| formula | symmetry | method | real part of the dielectric constant at a wavelength of 633 nm | ε″(633 nm) |
|---|---|---|---|---|
| AgCdSb | F-43m, No. 216 | r2SCAN+rVV10 | 17 | 23 |
| ZrCo4Ni | F-43m, No. 216 | r²SCAN | -1.9 | 24 |
| Sc2ZrIn3 | P4/mmm, No. 123 | r²SCAN | 5.1 | 17 |
| TbMn6Sn6 | P6/mmm, No. 191 | r²SCAN | -3.8 | 19 |
| Sr2CaLaSe4 | P2/m, No. 10 | r2SCAN+rVV10 | 2.8 | 0.65 |
| YRhGa4Al | P4/mmm | r²SCAN | 0.17 | 22 |
| Ca3NiPt8 | R-3m, No. 166 | r²SCAN | -11 | 21 |
| D022 TaNi3 | - | r²SCAN | 19 | 27 |